Relaxed structures from a DFT study of a Ga dangling bond (backed by two As and one O) near the interface of Al2O3 on cation-terminated In0.5Ga0.5As(001)

They can include metastable forms and reference structures, such as a clean host or a free molecule. Learned potentials proposed many of the starting structures, and made any amorphous part.

A reaction's end (Al58As48ClGa28H3In28O99), relaxed in HSE06:
265
Lattice="11.849 0 0 0 11.7451 0 0.4268 0.5867 31.418" pbc="T T T"
In 0.492 0.129 0.037
In 6.44 5.601 0.026
Ga 9.07 3.13 0.114
O 7.916 10.589 0.112
In 11.421 6.542 0.28
In 6.129 0.02 0.472
Ga 2.495 3.697 0.582
Ga 8.98 9.258 0.842
Ga 2.935 9.143 0.86
As 7.63 1.786 1.681
As 10.231 4.696 1.703
As 1.67 1.709 1.82
As 4.397 4.88 1.817
As 7.519 7.449 1.764
As 1.538 7.463 1.852
As 10.568 10.782 1.88
As 4.476 10.536 2.065
Ga 9.024 0.359 3.229
In 5.958 3.241 3.175
In 11.856 3.2 3.185
Ga 8.879 6.079 3.274
In 0.086 9.122 3.327
Ga 3.051 0.333 3.368
Ga 3.044 6.179 3.397
In 6.011 8.9 3.36
As 7.642 10.531 4.649
As 1.636 4.629 4.71
As 10.304 7.583 4.698
As 4.456 1.779 4.757
As 10.297 1.812 4.764
As 7.538 4.64 4.753
As 1.69 10.568 4.795
As 4.351 7.628 4.881
In 6.046 0.235 6.159
In 11.902 0.302 6.194
Ga 3.031 3.211 6.197
Ga 8.932 3.231 6.233
In 5.987 6.118 6.248
In 11.918 6.143 6.176
Ga 8.968 9.08 6.161
Ga 3.024 9.14 6.295
As 10.319 10.547 7.645
As 7.588 1.726 7.675
As 1.665 1.752 7.668
As 4.383 4.657 7.689
As 10.325 4.69 7.671
As 1.645 7.618 7.677
As 7.593 7.636 7.656
As 4.435 10.587 7.698
Ga 3.041 0.298 9.134
Ga 8.968 0.264 9.125
In 5.997 3.201 9.142
In 11.917 3.216 9.139
Ga 3.027 6.149 9.12
Ga 8.966 6.17 9.114
In 11.894 9.086 9.133
In 6 9.084 9.15
As 10.338 1.725 10.601
As 4.401 1.752 10.612
As 1.649 4.715 10.592
As 7.602 4.705 10.578
As 4.412 7.581 10.595
As 10.331 7.6 10.612
As 7.604 10.548 10.602
As 1.648 10.566 10.573
Ga 3.022 3.248 12.023
Ga 8.982 3.241 12.027
Ga 2.997 9.055 11.987
In 6.043 0.312 12.057
In 11.929 0.268 12.096
In 6.036 6.156 12.095
In 11.932 6.16 12.112
Ga 8.952 9.056 12.056
As 4.391 10.517 13.376
As 1.645 1.833 13.503
As 7.621 1.827 13.508
As 4.41 4.671 13.506
As 10.311 10.502 13.517
As 10.355 4.654 13.56
As 7.641 7.6 13.595
As 1.659 7.663 13.569
Ga 3.07 0.288 14.763
Ga 8.989 0.311 14.904
Ga 3.052 6.14 14.946
In 5.982 9.155 14.907
In 5.965 3.212 15.016
In 11.928 3.238 15.113
Ga 9.015 6.08 15.074
In 11.807 9.017 15.077
As 1.601 10.723 16.223
As 4.51 1.485 16.337
As 7.461 10.773 16.314
As 4.503 7.579 16.386
As 10.369 1.61 16.5
As 7.636 4.561 16.53
As 1.768 4.724 16.493
As 10.39 7.45 16.68
Ga 2.903 9.071 17.41
Ga 8.768 9.12 17.499
Ga 3.082 2.926 17.631
In 6.419 6.463 17.797
In 0.42 0.518 18.016
Ga 8.87 2.842 18.008
O 1.535 8.017 18.153
In 6.102 0.405 18.273
In 0.502 6.209 18.299
O 7.387 8.175 18.386
O 1.631 2.141 18.578
O 7.856 1.509 18.925
O 4.355 3.348 18.941
H 9.634 3.74 19.022
O 2.84 10.03 19.086
O 8.772 10.17 19.117
O 3.397 6.033 19.513
O 4.37 0.714 19.588
Al 1.38 8.996 19.589
O 5.755 10.268 19.664
O 0.751 4.644 19.754
Al 4.602 4.85 19.789
O 6.09 5.843 19.782
Al 7.242 9.311 19.752
O 11.535 9.359 19.837
O 11.667 11.785 19.934
Al 1.183 2.977 20.063
Al 10.218 10.656 20.122
Al 4.072 10.802 20.133
O 11.825 6.978 20.457
Al 4.412 2.26 20.566
Al 8.044 1.488 20.744
O 11.497 2.519 20.798
O 6.31 2.222 20.897
O 2.303 8.331 20.941
Al 3.133 6.824 20.996
O 9.603 0.505 21.109
O 2.635 2.945 21.075
Al 0.495 5.532 21.236
O 7.226 8.222 21.184
Al 6.236 6.722 21.349
Al 11.044 8.359 21.326
O 4.787 4.034 21.371
O 9.625 9.555 21.402
O 8.603 3.111 21.488
Al 11.451 0.865 21.621
O 3.231 10.631 21.783
Al 10.332 3.3 21.921
Al 6.753 3.698 21.904
O 7.379 11.941 21.913
O 2.157 5.672 21.987
O 4.591 6.932 21.976
O 4.347 1.207 22.154
O 10.999 4.921 22.22
O 6.97 5.448 22.344
O 1.286 0.932 22.36
Al 3.11 4.091 22.421
O 9.928 7.402 22.441
Al 8.531 8.565 22.478
O 0.378 9.06 22.511
Al 2.195 9.261 22.457
Al 6.025 1.106 22.601
Al 9.015 11.499 22.793
Al 2.912 12.12 22.788
O 10.899 11.447 23.012
O 11.046 2.314 23.214
O 6.564 2.705 23.353
Al 10.314 6.051 23.468
O 1.643 3.748 23.581
O 2.931 8.11 23.611
O 4.197 4.757 23.688
O 8.586 9.969 23.653
Al 1.08 2.063 23.761
Al 3.854 6.567 23.792
O 7.647 7.694 23.815
Al 11.844 10.232 23.8
O 8.866 1.169 23.939
Al 7.322 5.997 24.028
O 1.829 10.334 24.047
O 8.996 5.186 24.218
O 2.841 1.283 24.33
O 6.198 0.472 24.371
O 11.79 6.386 24.405
Al 7.365 1.784 24.601
Al 1.207 5.124 24.674
O 5.325 6.817 24.722
Al 10.348 1.675 24.869
Al 8.219 8.94 25.081
Al 2.447 8.985 25.07
O 12.124 1.436 25.19
Al 5.098 4.635 25.214
O 6.855 4.79 25.226
O 2.654 5.952 25.208
O 11.062 9.558 25.221
O 6.399 9.547 25.381
O 9.518 7.565 25.527
O 10.281 3.345 25.743
Al 8.593 4.145 25.687
Al 11.452 7.781 25.678
Al 3.744 1.443 25.849
Al 6.125 11.224 25.841
O 4.705 2.995 25.917
Al 5.439 8.162 25.887
O 7.884 2.526 26.059
O 1.294 8.323 26.189
O 3.77 8.77 26.188
O 9.795 0.494 26.25
O 1.026 4.344 26.252
O 4.625 11.799 26.547
O 8.636 9.694 26.679
Al 10.323 10.5 26.691
Al 0.742 1.035 26.798
Al 2.632 5.122 26.939
O 4.558 5.349 26.87
O 11.193 6.608 27.039
Al 9.432 6.665 27.035
O 12.109 11.167 27.043
O 2.415 1.396 27.069
Al 11.447 3.681 27.063
O 6.621 7.466 27.059
O 8.845 5.031 27.231
O 6.994 12.066 27.179
Al 8.519 1.268 27.341
Al 2.645 8.1 27.566
Al 4.885 3.659 27.676
O 11.602 2.085 27.838
O 3.072 3.742 27.995
O 1.965 6.455 27.952
Al 7.668 8.83 28.02
Al 5.653 6.308 28.087
O 10.856 9.463 28.226
O 6.39 4.586 28.289
Al 5.469 12.111 28.33
O 4.9 2.094 28.446
Al 12.155 6.222 28.43
O 8.905 7.461 28.449
O 4.213 7.558 28.357
O 6.089 9.692 28.417
O 8.916 2.659 28.513
Al 3.045 1.993 28.644
Al 0.392 10.438 28.609
Al 8.095 4.21 28.68
O 11.8 4.508 28.665
O 1.994 9.545 28.664
O 9.282 12.049 28.8
Al 10.563 1.472 29.19
O 3.762 11.915 29.196
Al 5.224 8.546 29.399
Al 10.023 8.467 29.458
O 8.469 9.498 29.5
O 6.221 7.095 29.719
O 11.482 7.183 29.68
O 11.809 11.824 29.691
Al 3.055 10.457 29.757
Al 8.12 11.158 29.774
O 6.569 12.01 29.803
O 1.799 2.233 29.915
Al 0.649 3.583 30.041
Cl 4.496 4.497 30.337
O 8.297 4.71 30.428
H 4.293 1.052 30.626
O 10.908 2.708 30.561
O 4.195 9.347 30.566
H 4.854 2.482 30.758
O 1.358 4.772 31.136
O 10.447 8.759 31.194
O 2.192 10.802 31.249
O 4.649 1.693 31.289

A reaction's end (Al58As48ClGa28H3In28O99), relaxed in HSE06:
265
Lattice="11.849 0 0 0 11.7451 0 0.4268 0.5867 31.418" pbc="T T T"
In 0.507 0.103 0.042
Ga 9.055 3.125 0.088
O 7.946 10.561 0.102
H 5.679 3.202 0.27
In 11.399 6.561 0.253
Ga 2.482 3.301 0.402
In 6.213 11.671 0.549
Ga 2.928 9.137 0.831
Ga 9.025 9.264 0.854
As 4.44 4.681 1.447
As 10.247 4.685 1.682
As 7.759 1.696 1.785
As 1.56 7.419 1.795
As 7.564 7.487 1.809
As 1.576 1.62 1.939
As 10.614 10.743 1.91
As 4.424 10.579 2.045
In 5.99 3.193 3.105
In 11.826 3.205 3.216
Ga 3.09 6.015 3.173
Ga 9.123 0.316 3.321
Ga 8.91 6.046 3.277
In 5.997 8.945 3.348
In 0.126 9.056 3.325
Ga 3.021 0.321 3.433
As 4.486 1.773 4.743
As 1.693 4.599 4.658
As 7.539 4.601 4.721
As 4.348 7.512 4.736
As 10.329 7.545 4.701
As 7.666 10.503 4.669
As 10.35 1.789 4.836
As 1.708 10.498 4.816
In 0.117 6.103 6.15
In 6.062 0.217 6.161
In 0.101 0.259 6.232
Ga 3.062 3.191 6.186
Ga 8.927 3.199 6.24
In 5.999 6.099 6.202
Ga 3.053 9.027 6.243
Ga 8.983 9.038 6.17
As 10.349 4.663 7.647
As 7.6 7.596 7.644
As 4.447 10.519 7.65
As 10.332 10.514 7.649
As 1.708 1.732 7.671
As 7.592 1.701 7.687
As 4.406 4.647 7.672
As 1.667 7.572 7.674
Ga 3.071 0.247 9.114
Ga 8.982 0.236 9.129
In 6.003 3.186 9.143
In 11.931 3.186 9.13
Ga 3.047 6.115 9.125
Ga 8.987 6.138 9.101
In 6.016 9.056 9.14
In 11.914 9.053 9.127
As 4.415 1.718 10.599
As 10.351 1.702 10.598
As 1.66 4.686 10.587
As 7.619 4.684 10.571
As 4.426 7.559 10.591
As 10.344 7.571 10.603
As 1.664 10.54 10.563
As 7.614 10.521 10.598
Ga 3.031 3.215 12.017
Ga 8.992 3.221 12.026
Ga 3.01 9.033 11.986
In 11.945 0.244 12.092
In 6.056 0.291 12.057
In 6.051 6.134 12.094
In 11.944 6.135 12.111
Ga 8.965 9.031 12.051
As 4.398 10.501 13.374
As 1.651 1.814 13.503
As 7.629 1.81 13.507
As 4.417 4.649 13.498
As 10.32 10.482 13.51
As 10.361 4.637 13.559
As 1.665 7.646 13.565
As 7.648 7.584 13.592
Ga 3.077 12.017 14.766
Ga 8.994 0.291 14.902
Ga 3.058 6.122 14.942
In 5.991 9.142 14.908
In 5.97 3.196 15.021
In 11.931 3.221 15.117
Ga 9.022 6.068 15.076
In 11.813 9.001 15.079
As 1.602 10.714 16.224
As 4.504 1.478 16.345
As 7.456 10.771 16.313
As 4.503 7.568 16.382
As 10.368 1.594 16.5
As 7.639 4.554 16.53
As 1.764 4.718 16.492
As 10.39 7.443 16.683
Ga 2.907 9.064 17.414
Ga 8.765 9.119 17.498
Ga 3.071 2.922 17.637
In 6.42 6.457 17.798
In 0.421 0.51 18.023
Ga 8.869 2.83 18.009
O 1.53 8.019 18.151
In 6.089 0.407 18.29
In 0.506 6.207 18.31
O 7.381 8.176 18.383
O 1.615 2.145 18.583
O 7.844 1.51 18.926
O 4.339 3.348 18.942
H 9.641 3.725 19.018
O 2.839 10.033 19.085
O 8.767 10.175 19.11
O 3.367 6.028 19.506
O 4.352 0.72 19.602
Al 1.372 9.006 19.584
Al 7.237 9.316 19.748
O 5.749 10.28 19.661
O 0.722 4.642 19.759
Al 4.579 4.852 19.79
O 6.066 5.848 19.777
O 11.528 9.365 19.833
O 11.669 11.79 19.943
Al 1.163 2.979 20.07
Al 10.21 10.664 20.124
Al 4.06 10.809 20.146
O 11.809 6.979 20.456
Al 4.391 2.265 20.583
Al 8.029 1.496 20.749
O 11.485 2.521 20.821
O 6.29 2.227 20.894
O 2.288 8.337 20.937
Al 3.106 6.823 20.988
O 9.592 0.507 21.101
O 2.615 2.953 21.08
Al 0.465 5.532 21.244
O 7.212 8.226 21.178
Al 6.212 6.731 21.344
Al 11.035 8.362 21.325
O 4.767 4.038 21.371
O 9.614 9.55 21.388
O 8.591 3.114 21.493
Al 11.453 0.868 21.631
O 3.222 10.639 21.793
Al 10.317 3.297 21.948
Al 6.73 3.706 21.903
O 7.365 11.952 21.913
O 2.13 5.676 21.982
O 4.565 6.943 21.961
O 4.322 1.215 22.18
O 10.972 4.926 22.232
O 6.943 5.458 22.339
O 1.28 0.942 22.394
Al 3.078 4.1 22.428
O 9.922 7.409 22.448
Al 8.521 8.567 22.472
O 0.37 9.065 22.511
Al 2.186 9.269 22.451
Al 6.004 1.106 22.609
Al 9.009 11.51 22.785
Al 2.896 12.115 22.842
O 10.895 11.448 22.994
O 11.041 2.326 23.248
O 6.548 2.708 23.346
Al 10.291 6.058 23.485
O 1.628 3.759 23.604
O 2.91 8.121 23.612
O 8.582 9.98 23.636
O 4.171 4.779 23.676
Al 1.07 2.071 23.802
Al 3.825 6.579 23.789
O 7.628 7.712 23.81
Al 11.841 10.246 23.793
O 8.88 1.173 23.929
Al 7.273 6.018 24.028
O 1.827 10.353 24.042
O 8.955 5.209 24.224
O 6.208 0.473 24.369
O 2.812 1.288 24.387
O 11.773 6.382 24.423
Al 7.374 1.78 24.57
Al 1.197 5.126 24.714
O 5.313 6.847 24.687
Al 10.33 1.699 24.909
Al 2.433 9 25.071
Al 8.199 8.969 25.065
O 12.111 1.482 25.249
Al 5.05 4.652 25.212
O 6.804 4.805 25.221
O 2.639 5.966 25.226
O 11.061 9.593 25.22
O 6.384 9.579 25.369
O 9.51 7.601 25.508
Al 8.542 4.165 25.687
Al 11.432 7.804 25.677
O 10.248 3.387 25.759
Al 5.425 8.191 25.848
Al 3.696 1.48 25.935
O 4.619 3.052 25.936
Al 6.105 11.255 25.858
O 7.857 2.539 26.017
O 1.275 8.345 26.19
O 3.756 8.769 26.188
O 9.75 0.521 26.272
O 1.04 4.332 26.301
O 4.594 11.812 26.536
O 8.618 9.718 26.661
Al 10.305 10.537 26.672
Al 0.776 1.086 26.86
O 4.535 5.391 26.851
Al 2.637 5.127 26.997
O 11.159 6.615 27.027
Al 9.399 6.696 27.011
O 6.585 7.504 27.044
Al 11.42 3.674 27.068
O 12.11 11.214 27.07
O 2.416 1.532 27.186
O 8.743 5.096 27.206
O 6.973 12.068 27.218
Al 8.461 1.342 27.373
Al 2.624 8.11 27.566
Al 4.864 3.688 27.687
O 11.502 2.074 27.842
O 1.932 6.475 27.958
Al 7.643 8.866 27.993
Al 5.598 6.37 28.073
O 3.131 3.865 28.204
O 10.843 9.45 28.172
O 4.953 2.108 28.388
O 6.271 4.699 28.41
Al 12.121 6.221 28.412
O 8.871 7.483 28.433
O 4.18 7.575 28.385
O 6.069 9.724 28.403
Al 5.43 12.123 28.355
O 8.633 2.739 28.502
Al 0.393 10.39 28.585
Al 8.016 4.329 28.685
O 11.72 4.518 28.659
O 1.995 9.537 28.668
O 9.25 12.132 28.838
Al 3.097 2.041 28.9
Al 10.675 1.325 29.249
O 3.743 11.924 29.156
Al 10.003 8.484 29.423
Al 5.207 8.589 29.39
O 8.465 9.532 29.464
O 6.202 7.153 29.72
O 11.467 7.197 29.659
Al 3.054 10.494 29.745
O 1.468 2.068 29.811
Al 8.099 11.182 29.758
O 11.748 11.669 29.754
O 6.521 11.982 29.873
Al 0.53 3.534 30.002
O 8.449 4.908 30.4
O 10.807 2.671 30.546
O 3.667 2.678 30.62
H 4.624 2.713 30.577
O 4.197 9.381 30.564
Cl 6.452 2.977 30.708
O 1.387 4.616 31.083
O 10.421 8.748 31.171
O 2.175 10.779 31.244
In 7.082 6.368 31.381

A reaction's end (Al58As48ClGa28HIn28O98), relaxed in HSE06:
262
Lattice="11.849 0 0 0 11.7451 0 0.4268 0.5867 31.418" pbc="T T T"
In 0.487 0.117 0.025
In 6.543 5.629 0.005
Ga 9.108 3.123 0.093
O 7.836 10.607 0.124
In 11.39 6.654 0.292
In 6.057 0.143 0.382
Ga 2.582 3.41 0.604
Ga 2.924 9.187 0.844
Ga 8.938 9.299 0.832
As 7.643 1.799 1.648
As 4.386 4.845 1.598
As 10.257 4.723 1.662
As 1.527 7.511 1.834
As 7.518 7.464 1.758
As 1.563 1.633 1.927
As 10.546 10.79 1.867
As 4.442 10.644 1.997
In 5.935 3.271 3.072
Ga 9.013 0.375 3.212
In 11.826 3.244 3.207
Ga 3.065 6.156 3.249
Ga 8.884 6.081 3.254
In 5.988 8.981 3.286
In 0.066 9.145 3.325
Ga 3.019 0.334 3.413
As 7.633 10.548 4.626
As 4.465 1.815 4.716
As 7.513 4.638 4.702
As 1.67 4.657 4.659
As 10.298 7.587 4.683
As 10.274 1.826 4.758
As 4.343 7.628 4.769
As 1.677 10.555 4.814
In 6.037 0.259 6.132
In 0.084 6.148 6.142
Ga 8.956 9.088 6.14
In 11.892 0.323 6.185
Ga 3.041 3.232 6.167
Ga 8.901 3.239 6.212
In 5.979 6.148 6.183
Ga 3.024 9.102 6.26
As 1.67 1.773 7.64
As 10.321 4.698 7.632
As 7.581 7.642 7.627
As 10.31 10.556 7.625
As 7.574 1.735 7.665
As 4.39 4.686 7.652
As 1.645 7.612 7.665
As 4.429 10.58 7.652
Ga 3.039 0.298 9.099
Ga 8.962 0.271 9.111
In 5.987 3.222 9.121
In 11.911 3.227 9.113
Ga 3.029 6.15 9.108
Ga 8.965 6.176 9.084
In 5.995 9.095 9.125
In 11.892 9.095 9.11
As 10.338 1.733 10.582
As 4.397 1.757 10.583
As 1.646 4.717 10.575
As 7.604 4.713 10.558
As 4.412 7.59 10.577
As 10.329 7.605 10.588
As 1.648 10.574 10.551
As 7.6 10.553 10.586
In 6.039 0.321 12.038
Ga 3.018 3.246 12.007
Ga 8.981 3.248 12.012
Ga 2.997 9.061 11.973
Ga 8.951 9.059 12.039
In 11.929 0.274 12.08
In 6.037 6.163 12.08
In 11.93 6.167 12.095
As 4.391 10.524 13.363
As 1.645 1.835 13.493
As 7.62 1.831 13.495
As 4.409 4.673 13.489
As 10.355 4.66 13.547
As 10.312 10.505 13.502
As 7.641 7.605 13.583
As 1.658 7.668 13.555
Ga 3.071 0.291 14.759
Ga 8.988 0.313 14.894
Ga 3.052 6.141 14.935
In 5.984 9.162 14.897
In 5.964 3.216 15.007
In 11.929 3.244 15.103
Ga 9.016 6.085 15.067
In 11.807 9.021 15.067
As 1.604 10.722 16.22
As 4.512 1.487 16.333
As 7.463 10.776 16.311
As 4.505 7.582 16.375
As 10.373 1.611 16.489
As 7.637 4.564 16.523
As 1.768 4.727 16.489
As 10.394 7.453 16.674
Ga 2.907 9.07 17.41
Ga 8.77 9.121 17.497
Ga 3.081 2.926 17.629
In 6.419 6.466 17.794
In 0.421 0.518 18.012
Ga 8.875 2.841 18.001
O 1.541 8.017 18.158
In 6.106 0.405 18.277
In 0.508 6.208 18.305
O 7.388 8.177 18.385
O 1.633 2.139 18.579
O 7.868 1.503 18.92
O 4.354 3.346 18.938
H 9.641 3.739 19.014
O 2.852 10.028 19.089
O 8.782 10.165 19.118
O 3.4 6.032 19.512
O 4.373 0.712 19.589
Al 1.391 9 19.594
O 5.763 10.268 19.674
O 0.752 4.634 19.754
Al 4.605 4.847 19.786
O 6.091 5.844 19.778
Al 7.251 9.308 19.757
O 11.547 9.351 19.847
O 11.68 11.776 19.931
Al 1.187 2.97 20.068
Al 10.229 10.644 20.127
Al 4.079 10.801 20.143
O 11.823 6.964 20.457
Al 4.416 2.259 20.567
Al 8.062 1.48 20.74
O 11.507 2.506 20.814
O 6.32 2.21 20.889
O 2.307 8.331 20.949
Al 3.137 6.823 20.994
O 9.62 0.491 21.11
O 2.639 2.943 21.081
Al 0.499 5.521 21.238
O 7.236 8.212 21.186
Al 6.239 6.717 21.35
Al 11.052 8.345 21.333
O 4.8 4.026 21.363
O 9.632 9.533 21.4
O 8.617 3.099 21.485
Al 11.466 0.848 21.623
O 3.233 10.631 21.796
Al 10.342 3.287 21.938
Al 6.757 3.689 21.894
O 7.396 11.934 21.905
O 2.16 5.67 21.982
O 4.595 6.942 21.975
O 4.356 1.206 22.154
O 11.008 4.911 22.225
O 6.981 5.438 22.334
O 1.292 0.929 22.374
Al 3.106 4.091 22.427
O 9.946 7.389 22.466
Al 8.541 8.546 22.482
O 0.382 9.044 22.52
Al 2.197 9.26 22.469
Al 6.038 1.101 22.586
Al 9.026 11.491 22.798
Al 2.922 12.126 22.801
O 10.91 11.432 23.012
O 11.054 2.318 23.243
O 6.582 2.698 23.342
Al 10.335 6.028 23.485
O 1.649 3.748 23.601
O 2.922 8.104 23.625
O 4.196 4.775 23.666
O 8.59 9.954 23.653
Al 1.089 2.058 23.784
Al 3.841 6.569 23.788
O 7.649 7.672 23.816
Al 11.844 10.214 23.809
O 8.889 1.158 23.947
Al 7.354 5.967 24.016
O 1.823 10.321 24.064
O 9.009 5.159 24.225
O 6.226 0.458 24.338
O 2.839 1.29 24.342
O 11.799 6.349 24.446
Al 7.381 1.773 24.585
Al 1.235 5.1 24.73
O 5.299 6.798 24.744
Al 10.357 1.682 24.899
Al 8.215 8.924 25.08
Al 2.435 8.974 25.09
O 12.132 1.453 25.225
Al 5.072 4.707 25.219
O 6.846 4.795 25.23
O 11.058 9.543 25.23
O 2.678 5.934 25.251
O 6.393 9.522 25.371
O 9.512 7.545 25.545
Al 8.581 4.138 25.71
Al 11.441 7.758 25.703
O 10.283 3.359 25.789
Al 6.118 11.21 25.797
Al 3.744 1.473 25.871
O 4.639 3.067 25.902
Al 5.424 8.15 25.895
O 7.875 2.516 26.052
O 1.281 8.303 26.206
O 3.758 8.752 26.209
O 9.793 0.495 26.271
O 1.084 4.301 26.312
O 4.608 11.772 26.468
O 8.63 9.686 26.672
Al 10.321 10.5 26.685
Al 0.778 1.047 26.83
O 4.568 5.364 26.904
Al 2.664 5.096 27.028
O 12.13 11.174 27.049
O 2.433 1.482 27.102
Al 11.47 3.668 27.095
O 11.171 6.567 27.064
Al 9.408 6.651 27.057
O 6.596 7.471 27.087
O 6.993 12.02 27.148
O 8.76 5.04 27.253
Al 8.493 1.264 27.352
Al 2.631 8.089 27.586
Al 4.902 3.65 27.679
O 11.596 2.071 27.865
O 1.953 6.447 27.983
Al 7.651 8.847 28.012
Al 5.626 6.321 28.123
O 3.169 3.798 28.217
O 10.847 9.459 28.206
O 4.95 2.029 28.276
Al 5.455 12.054 28.285
O 6.304 4.597 28.445
O 4.192 7.556 28.396
O 6.069 9.707 28.425
O 8.841 2.661 28.523
Al 12.144 6.212 28.46
O 8.884 7.471 28.46
Al 0.39 10.42 28.605
Al 3.148 1.927 28.729
Al 8.04 4.207 28.711
O 11.819 4.493 28.697
O 1.982 9.524 28.677
O 9.255 12.056 28.818
O 3.762 11.876 29.097
Al 10.579 1.423 29.21
Al 10.002 8.488 29.446
Al 5.212 8.557 29.417
O 8.45 9.515 29.495
O 6.188 7.096 29.749
O 11.462 7.194 29.691
Al 3.056 10.47 29.738
O 11.769 11.775 29.704
Al 8.085 11.17 29.784
O 6.537 12.035 29.778
O 1.782 2.107 29.906
Al 0.714 3.517 30.017
O 8.333 4.739 30.433
O 10.929 2.682 30.559
O 4.193 9.37 30.574
Cl 4.738 2.795 31.026
O 1.558 4.615 31.088
O 10.422 8.81 31.178
O 2.172 10.803 31.22
